First-principles data

Crystal & Space group & Functional & Result \\
\hline
TiPt$_{6}$In intermetallic & P4/mmm & DFT-r2SCAN & average QTAIM charge of Ti 1.71 e; average QTAIM charge of Pt -0.47 e; average QTAIM charge of In 1.10 e \\
thallium magnesium nickel fluoride (Tl$_{3}$Mg$_{2}$NiF$_{9}$) & P$\bar{3}$m1 & r2SCAN+U & average QTAIM charge of Tl 0.88 e; average QTAIM charge of Mg 1.80 e; average QTAIM charge of Ni 1.50 e; average QTAIM charge of F -0.86 e \\
F$_{3}$Mn$_{2}$O & Amm2 & r2SCAN+U & average QTAIM charge of Mn 1.79 e; average QTAIM charge of O -1.18 e; average QTAIM charge of F -0.80 e \\
Mg$_{4}$Ag$_{5}$Zn intermetallic & P4/mmm & DFT-r2SCAN & average QTAIM charge of Mg 1.56 e; average QTAIM charge of Ag -1.29 e; average QTAIM charge of Zn 0.20 e \\